Calculated properties

compound; space group; system; theory; remark; result
rhombohedral RhCo; R-3m; -; PBE; -; "DOS within ~0.2 eV of EF 1.407 states/eV per atom; mean Fermi velocity ⟨vF⟩ 3.657 10⁵ m/s; degree of spin polarisation around EF -27.44 %; maximum site-projected spin moment 1.900 μB"
TaTiRu2Co2; Imm2; -4.5% biaxial strain in the (010) plane, other dimensions held; LDA; -; DOS within ~0.2 eV of EF 1.093 states/eV per atom
Fe3ScC; Pm-3m; on the lattice of Fe3AlC; LDA; -; "DOS within ~0.2 eV of EF 1.136 states/eV per atom; maximum site-projected spin moment 0.001 μB"
trigonal VS2; P-3m1; -; PBE+D3(BJ); doubtful; "DOS within ~0.2 eV of EF 0.686 states/eV per atom; Drude plasma frequency for light polarized along c 2.737 eV; ρ × λ parallel to the c axis 22.26 10⁻¹⁶ Ω m²"
Li2AuTl; F-43m; -; PBE; -; "DOS within ~0.2 eV of EF 0.310 states/eV per atom; mean Fermi velocity ⟨vF⟩ 10.22 10⁵ m/s"
rhombohedral IrAgCd4In2; R3m; -; PBE; -; DOS within ~0.2 eV of EF 0.352 states/eV per atom
rhombohedral InBi; R-3m; -; LDA; -; "DOS within ~0.2 eV of EF 0.546 states/eV per atom; ΔE relative to P4/nmm 88.59 meV/atom"
antiperovskite MgCo3C; -; -; LDA; -; "DOS within ~0.2 eV of EF 0.761 states/eV per atom; degree of spin polarisation around EF -49.16 %; maximum site-projected spin moment 0.333 μB"
orthorhombic TiSi; Cmmm; -; PBE; -; DOS within ~0.2 eV of EF 0.569 states/eV per atom
cubic Mg3GaN; Pm-3m; -; LDA; -; DOS within ~0.2 eV of EF 0.287 states/eV per atom
Ti6GaPb; P-6m2; at 4 GPa; r2SCAN+SOC; doubtful; DOS within ~0.2 eV of EF 0.713 states/eV per atom
trigonal Zr3CN2; P-3m1; +1.5% biaxial strain in the (11-20) plane; PBEsol; -; "DOS within ~0.2 eV of EF 0.315 states/eV per atom; E_strain 8.486 meV/atom; avg. in-plane stress (+ = tension) 7.438 GPa"
hexagonal Zn2Ag3In3; P-6m2; -; PBE; -; DOS within ~0.2 eV of EF 0.307 states/eV per atom
trigonal CSi3; P3m1; +2.4% uniaxial strain along [0001]; GFN1-xTB (tight binding); -; "DOS within ~0.2 eV of EF 0.083 states/eV per atom; E_strain 7.163 meV/atom; uniaxial stress (tension positive) 5.750 GPa"
trigonal LiCu2; P-3m1; -; PBE+D3; -; "DOS within ~0.2 eV of EF 0.293 states/eV per atom; mean Fermi velocity ⟨vF⟩ 10.06 10⁵ m/s"
δ-NbN; -; on the lattice of HfN; PBE; -; DOS within ~0.2 eV of EF 0.547 states/eV per atom